AuO$_{6}$RhSr$_{2}$ [C2/m, no. 12] was studied in r2SCAN, where its elastic constant (C11) equals 142 GPa, its elastic constant (C12) equals 65.1 GPa, its elastic constant (C13) equals 67.2 GPa, its elastic constant (C22) equals 197 GPa, its elastic constant (C23) equals 121 GPa and its elastic constant (C33) equals 265 GPa.

C$_{3}$Ti$_{5}$V [Cmmm, no. 65] was studied in r2SCAN, where its elastic constant (C44) equals 111 GPa, its elastic constant (C55) equals 109 GPa and its elastic constant (C66) equals 87.2 GPa.

Within r2SCAN, Mg2[B2O4(OH)](OH) [P21/c] is found to have an elastic constant (C11) of 152 GPa, an elastic constant (C12) of 51.5 GPa, an elastic constant (C13) of 44.7 GPa, an elastic constant (C22) of 231 GPa, an elastic constant (C23) of 75.5 GPa and an elastic constant (C33) of 294 GPa.

Within r2SCAN, Al$_{2}$C$_{2}$Cr$_{3}$V [P3m1, no. 156] is found to have an elastic constant (C11) of 337 GPa, an elastic constant (C12) of 61.0 GPa, an elastic constant (C13) of 76.5 GPa, an elastic constant (C33) of 319 GPa, an elastic constant (C44) of 134 GPa and an elastic constant (C14) of -1.8 GPa.

Within r2SCAN, Pd$_{4}$RhZn$_{5}$ [P4/mmm, no. 123] is found to have an elastic constant (C11) of 183 GPa, an elastic constant (C12) of 178 GPa, an elastic constant (C13) of 137 GPa, an elastic constant (C33) of 238 GPa, an elastic constant (C44) of 86.1 GPa and an elastic constant (C66) of 96.4 GPa.

Within r2SCAN+rVV10, BrCl$_{2}$Y$_{2}$ [C2/m, no. 12] is found to have an elastic constant (C11) of 56.4 GPa, an elastic constant (C12) of 18.6 GPa, an elastic constant (C13) of 20.5 GPa, an elastic constant (C22) of 76.7 GPa, an elastic constant (C23) of 26.4 GPa and an elastic constant (C33) of 80.3 GPa.

Within r2SCAN+rVV10, C$_{12}$H$_{10}$CoN$_{4}$O$_{6}$V$_{2}$ [P$\bar{1}$, no. 2] is found to have an elastic constant (C11) of 36.2 GPa, an elastic constant (C12) of 18.8 GPa, an elastic constant (C13) of 29.2 GPa, an elastic constant (C22) of 55.2 GPa, an elastic constant (C23) of 15.6 GPa and an elastic constant (C33) of 76.4 GPa.

C$_{9}$H$_{6}$F$_{3}$NOS [P2$_{1}$, no. 4] was studied in r2SCAN+rVV10, where its elastic constant (C46) equals -2.0 GPa.

Within r2SCAN+rVV10, BiF$_{8}$Pd$_{2}$ [C2/m, no. 12] is found to have an elastic constant (C46) of 3.5 GPa.

Within r2SCAN, In$_{4}$Pd$_{4}$Pt$_{5}$ [I4/m, no. 87] is found to have an elastic constant (C11) of 216 GPa, an elastic constant (C12) of 151 GPa, an elastic constant (C13) of 153 GPa, an elastic constant (C33) of 221 GPa, an elastic constant (C44) of 62.6 GPa and an elastic constant (C66) of 52.3 GPa.

Sc3AuZn2 [P-3m1] was studied in r2SCAN, where its elastic constant (C11) equals 170 GPa, its elastic constant (C12) equals 62.3 GPa, its elastic constant (C13) equals 48.3 GPa, its elastic constant (C33) equals 179 GPa, its elastic constant (C44) equals 39.3 GPa and its elastic constant (C14) equals 20.3 GPa.

Ni$_{2}$SeTaTe [Pnma, no. 62] was studied in r2SCAN+rVV10, where its elastic constant (C11) equals 177 GPa, its elastic constant (C12) equals 90.6 GPa, its elastic constant (C13) equals 9.4 GPa, its elastic constant (C22) equals 155 GPa, its elastic constant (C23) equals 30.0 GPa and its elastic constant (C33) equals 47.4 GPa.

Within r2SCAN, PdSbSi [P2$_{1}$/c, no. 14] is found to have an elastic constant (C46) of 2.0 GPa.

Hf3Co2Rh [P4/mmm] was studied in r2SCAN, where its elastic constant (C11) equals 249 GPa, its elastic constant (C12) equals 131 GPa, its elastic constant (C13) equals 111 GPa, its elastic constant (C33) equals 276 GPa, its elastic constant (C44) equals 73.9 GPa and its elastic constant (C66) equals 75.0 GPa.

Al$_{7}$Au$_{2}$Y$_{3}$ [Cmmm, no. 65] was studied in r2SCAN, where its elastic constant (C44) equals 57.5 GPa, its elastic constant (C55) equals 56.1 GPa and its elastic constant (C66) equals 56.7 GPa.

Within r2SCAN, YMg2Co [P-1] is found to have an elastic constant (C44) of 26.8 GPa, an elastic constant (C55) of 5.3 GPa, an elastic constant (C66) of 29.7 GPa, an elastic constant (C14) of 3.6 GPa, an elastic constant (C15) of 2.0 GPa and an elastic constant (C16) of 3.9 GPa.